r2SCAN+rVV10//rev-vdW-DF2 gives single N atom adsorbed on Rh(111) with 1.3 preadsorbed hexafluoroacetylacetonate ligands per nm² (1.57 nm² cell, hfac: hexafluoroacetylacetonate) (remark: the same calculation in rev-vdW-DF2 missed its lab check on clean surfaces; the slab's lower magnetic state isn't used) a formation energy relative to NH3(g) and H2(g) of 0.41 eV.